First-principles data

V5Ge3B (P63/mcm), (10-10) surface
functional: DFT-r2SCAN
remark: on (10−10), nearest to V
H2 dissociation barrier starting from the gas-phase molecule at the r2SCAN level: 0.07 eV
transition-state (TS) energy for H2 splitting at the r2SCAN level: 0.07 eV

O6 Sc5 (C2/m, no. 12), (131)-oriented surface
functional: DFT-r2SCAN
remark: on (131), nearest to Sc
H2 dissociation barrier starting from the gas-phase molecule at the r2SCAN level: 0.021 eV

Cu3 Sn1 (P63/mmc, no. 194), (10-10)-oriented surface
functional: DFT-r2SCAN
remark: on (10−10), next to Cu
H2 dissociation barrier starting from the gas-phase molecule at the r2SCAN level: 0.573 eV
dissociative chemisorption energy of H2 with fragments on neighbouring sites at the r²SCAN level: 0.19 eV
transition-state (TS) energy for H2 splitting at the r2SCAN level: 0.57 eV

Ga1 Mg1 (I41/a, no. 88), (100)-oriented surface
functional: DFT-r2SCAN
remark: on (100), next to Ga and Mg
H2 dissociation barrier starting from the gas-phase molecule at the r2SCAN level: 0.913 eV
dissociative chemisorption energy of H2 with fragments on neighbouring sites at the r²SCAN level: 0.13 eV
transition-state (TS) energy for H2 splitting at the r2SCAN level: 0.91 eV

ZnMoN2 (P63mc), (10-10) surface
functional: the study of a molecule's splitting in DFT (r2SCAN, on a path from the gas that only a learned potential relaxed)
remark: on (10−10)
H2 dissociation barrier starting from the gas-phase molecule at the r2SCAN level: 0 eV

YMg4Ga2 (Cmmm), (131) surface
functional: DFT-r2SCAN
remark: on (131), next to Y
H2 dissociation barrier starting from the gas-phase molecule at the r2SCAN level: 0.116 eV
activation barrier Ea for H2(ads) dissociation calculated with the r2SCAN functional: 0.31 eV
transition-state (TS) energy for H2 splitting at the r2SCAN level: 0.12 eV

beta-plumbous oxide (Pbcm, no. 57), (100)-oriented surface
functional: DFT-r2SCAN
remark: on (100), nearest to O and Pb
H2 dissociation barrier starting from the gas-phase molecule at the r2SCAN level: 1.301 eV
dissociative chemisorption energy of H2 with fragments on neighbouring sites at the r²SCAN level: 1.30 eV
transition-state (TS) energy for H2 splitting at the r2SCAN level: 1.30 eV

Ga2TeSe2 (I41md), (110) surface
functional: DFT-r2SCAN
remark: on (110), next to Ga and Se
H2 dissociation barrier starting from the gas-phase molecule at the r2SCAN level: 0.92 eV
transition-state (TS) energy for H2 splitting at the r2SCAN level: 0.92 eV
dissociative chemisorption energy of H2 with fragments on neighbouring sites at the r²SCAN level: 0.13 eV

B6 Nb5 (Cmmm, no. 65), (131)-oriented surface
functional: DFT-r2SCAN
remark: on (131), with the saddle 0.16 eV below the gas
H2 dissociation barrier starting from the gas-phase molecule at the r2SCAN level: 0 eV

InAlAs2 (R3m), (11-20) surface
functional: DFT-r2SCAN
remark: on (11−20), next to As and In
H2 dissociation barrier starting from the gas-phase molecule at the r2SCAN level: 0.896 eV
dissociative chemisorption energy of H2 with fragments on neighbouring sites at the r²SCAN level: 0.06 eV
transition-state (TS) energy for H2 splitting at the r2SCAN level: 0.90 eV

N4 Sc5 (R-3m, no. 166), (0001)-oriented surface
functional: DFT-r2SCAN
remark: on (0001), nearest to Sc
H2 dissociation barrier starting from the gas-phase molecule at the r2SCAN level: 0.159 eV
transition-state (TS) energy for H2 splitting at the r2SCAN level: 0.16 eV

Hf4 N3 (R3m, no. 160), (10-11)-oriented surface
functional: the study of a molecule's splitting in DFT (r2SCAN, on a path from the gas that only a learned potential relaxed)
remark: on the first side of (10−11)
H2 dissociation barrier starting from the gas-phase molecule at the r2SCAN level: 0 eV

Au4 Ca2 Zn3 (Cmce, no. 64), (010)-oriented surface
functional: DFT-r2SCAN
remark: on the Ca side of (010), next to Au and Ca
H2 dissociation barrier starting from the gas-phase molecule at the r2SCAN level: 0.286 eV
dissociative chemisorption energy of H2 with fragments on neighbouring sites at the r²SCAN level: -0.39 eV
transition-state (TS) energy for H2 splitting at the r2SCAN level: 0.29 eV

Mn7 N2 Zn1 (P4/mmm, no. 123), (001)-oriented surface
functional: DFT-r2SCAN
remark: on the MnZn side of (001), next to Mn
H2 dissociation barrier starting from the gas-phase molecule at the r2SCAN level: 0.165 eV
transition-state (TS) energy for H2 splitting at the r2SCAN level: 0.16 eV

La3CuO (Cmcm), (010) surface
functional: the study of a molecule's splitting in DFT (r2SCAN, on a path from the gas that only a learned potential relaxed)
remark: on (010)
H2 dissociation barrier starting from the gas-phase molecule at the r2SCAN level: 0 eV

As1 Ga2 Sb1 (I-42d, no. 122), (102)-oriented surface
functional: DFT-r2SCAN
remark: on (102), next to Ga and Sb
H2 dissociation barrier starting from the gas-phase molecule at the r2SCAN level: 0.864 eV
dissociative chemisorption energy of H2 with fragments on neighbouring sites at the r²SCAN level: 0.16 eV
transition-state (TS) energy for H2 splitting at the r2SCAN level: 0.86 eV

Fe12 P7 Zr2 (P-6, no. 174), (10-10)-oriented surface
functional: DFT-r2SCAN
remark: on the Fe2P side of (10−10), with the saddle 0.21 eV below the gas
H2 dissociation barrier starting from the gas-phase molecule at the r2SCAN level: 0 eV

Ca5 Ge3 (I4/mcm, no. 140), (112)-oriented surface
functional: DFT-r2SCAN
remark: on (112), with the saddle 0.11 eV below the gas
H2 dissociation barrier starting from the gas-phase molecule at the r2SCAN level: 0 eV

Pb3 Sn1 Zr5 (P63/mcm, no. 193), (10-10)-oriented surface
functional: DFT-r2SCAN
remark: on (10−10), with the saddle 0.20 eV below the gas
H2 dissociation barrier starting from the gas-phase molecule at the r2SCAN level: 0 eV